DFT results

Mg2YTaO6 (space group P4/mmm) / r²SCAN / ΔE$_{f}$: -2.47 eV/atom
Nb3VN4 (space group P-6m2) / GGA-PBE / unit-cell parameter a: 2.917 angstrom / unit cell dimension c: 11.29 angstrom / theoretical density: 7.698 g/cm3 / nearest-neighbor distance averaged over all atoms: 2.185 angstrom
Ga$_{5}$NP$_{2}$As$_{2}$ (space group R3m) / MACE-MPA-0 (machine-learned potential) / Hill shear modulus: 29.66 GPa / E$_{VRH}$: 78.63 GPa / C$_{11}$: 108.9 GPa / C$_{12}$: 64.76 GPa / C$_{13}$: 44.71 GPa / C$_{33}$: 151.2 GPa
TiPt$_{2}$Se$_{6}$ (space group P$\bar{3}$m1), -1.2% uniaxial strain parallel to [1$\bar{1}$00] / PBE+D3(BJ) / DOS within ~0.2 eV of E$_{F}$: 0.274 states/eV per atom / strain energy E$_{s}$: 1.069 meV atom⁻¹ / uniaxial stress (+ tensile, − compressive): -1.386 GPa
ZrTa$_{3}$Si$_{4}$ (space group Pm) / optB86b-vdW (remark: doubtful: it includes the strain energy of another functional's geometry) / ΔE$_{f}$: -0.51 eV/atom
ordered Ga$_{0.75}$Al$_{0.125}$In$_{0.125}$P (space group Pm) / GGA-PBE / harmonic average of the effective mass of holes over crystal directions: 0.223 m₀
ordered Hf$_{0.2}$Zr$_{0.8}$O$_{2}$ (space group R$\bar{3}$m), at 10 GPa / GGA-PBEsol / harmonic average of the effective mass of holes over crystal directions: 0.691 m₀
Li$_{6}$HgCl$_{8}$ (space group Fm$\bar{3}$m) / LDA (remark: doubtful: it includes the strain energy of another functional's geometry) / ΔE$_{f}$: -1.74 eV/atom